Simulation summary

monoclinic TiMn2Te6 in C2/m was studied in r2SCAN+rVV10 (remark: metallic, and in good metals electrons carry most of the heat), where its bulk modulus divided by modulus of rigidity equals 2.24, its longitudinal wave velocity equals 2.72 km s⁻¹, its shear wave velocity equals 1.44 km s⁻¹, its Debye sound velocity v_D equals 1.61 km s⁻¹, its Debye temperature θ_D equals 159 K and its amorphous limit of the lattice thermal conductivity equals 0.34 W m-1 K-1.